Simulation summary

With LAK, we obtain for CsBiGeS₄ (space group P2₁/c, No. 14) a formation enthalpy of -0.78 eV/atom. Calculations on full-Heusler LiPd₂Ge with rVV10 yield a formation enthalpy of -0.55 eV/atom.